{"compound": "LaFe2Al", "space_group": "R-3m, rhombohedral", "method": "AM05+SOC", "average DOS within approximately ±0.2 eV of the Fermi level [states/eV per atom]": 0.834, "largest local spin magnetic moment μ_spin [Bohr magnetons]": 1.875, "max. abs. orbital moment on a single atom [Bohr magnetons]": 0.048}
{"compound": "Pt3Ag", "space_group": "P4/mmm, tetragonal", "method": "HSE06", "average DOS within approximately ±0.2 eV of the Fermi level [states/eV per atom]": 0.936, "⟨vF⟩ [10⁵ m/s]": 4.426}
{"compound": "V2Al3", "space_group": "C2/m", "method": "HSE06", "average DOS within approximately ±0.2 eV of the Fermi level [states/eV per atom]": 0.223}
{"compound": "CuPd2Sn", "space_group": "Fm-3m, cubic", "method": "r2SCAN", "average DOS within approximately ±0.2 eV of the Fermi level [states/eV per atom]": 0.367, "⟨vF⟩ [10⁵ m/s]": 9.619}
{"compound": "RuPtGa2", "space_group": "P4/mmm, tetragonal", "method": "LDA (VWN)", "average DOS within approximately ±0.2 eV of the Fermi level [states/eV per atom]": 0.304}
{"compound": "HfMo3N4", "space_group": "Pm-3m, cubic", "system": "at the lattice parameters of HfTi3N4", "method": "r2SCAN", "average DOS within approximately ±0.2 eV of the Fermi level [states/eV per atom]": 0.697}
{"compound": "SrCu2Sn2", "space_group": "C2/m", "system": "-1% uniaxial strain along [001]", "method": "HSE06", "average DOS within approximately ±0.2 eV of the Fermi level [states/eV per atom]": 0.321, "strain energy Es [meV/atom]": 1.034, "longitudinal stress in uniaxial tension (+) or compression (−) [GPa]": -1.176}
{"compound": "SrRuIrAs2", "space_group": "I-4m2, tetragonal", "method": "OFR2", "average DOS within approximately ±0.2 eV of the Fermi level [states/eV per atom]": 0.369}
{"compound": "TiCuAl4", "space_group": "P4/mmm", "method": "PBEsol", "average DOS within approximately ±0.2 eV of the Fermi level [states/eV per atom]": 0.615, "Drude ħω_p (rms average over x, y and z) [eV]": 4.875, "in-plane Drude plasma frequency [eV]": 5.157, "Drude plasma energy ħω_p along the c axis [eV]": 4.254, "direction-averaged ρλ [10⁻¹⁶ Ω m²]": 11.81, "basal-plane ρλ [10⁻¹⁶ Ω m²]": 10.64}
{"compound": "BeAg2SnTe4", "space_group": "I-42m, tetragonal", "method": "PBEsol", "average DOS within approximately ±0.2 eV of the Fermi level [states/eV per atom]": 0.198, "GH [GPa]": 16.02, "E_VRH [GPa]": 43.33, "C11 [GPa]": 60.38, "C12 [GPa]": 41.92, "C13 [GPa]": 42.19}
{"compound": "PtNiTe4", "space_group": "P2/m", "method": "HSE06+D3(BJ)", "average DOS within approximately ±0.2 eV of the Fermi level [states/eV per atom]": 0.391}
{"compound": "SrRh2Ge2", "space_group": "I4/mmm", "method": "optPBE-vdW", "average DOS within approximately ±0.2 eV of the Fermi level [states/eV per atom]": 0.320}
{"compound": "Zn2Al", "space_group": "C2/m, monoclinic", "system": "at the lattice parameters of Au2Al", "method": "PBEsol", "average DOS within approximately ±0.2 eV of the Fermi level [states/eV per atom]": 0.334}
{"compound": "Ti3Co2Cu", "space_group": "P4/mmm, tetragonal", "method": "r2SCAN", "average DOS within approximately ±0.2 eV of the Fermi level [states/eV per atom]": 0.645, "spin polarization around the Fermi energy [%]": 34.23, "largest local spin magnetic moment μ_spin [Bohr magnetons]": 1.477}
{"compound": "Nb5Mo3", "space_group": "P4/mmm", "system": "at 4.5 GPa", "method": "HSE12s", "average DOS within approximately ±0.2 eV of the Fermi level [states/eV per atom]": 0.711}
{"compound": "Pt3Cd", "space_group": "Pm-3m", "system": "-0.8% biaxial strain in the (001) plane", "method": "WC", "average DOS within approximately ±0.2 eV of the Fermi level [states/eV per atom]": 0.917, "⟨vF⟩ [10⁵ m/s]": 4.318}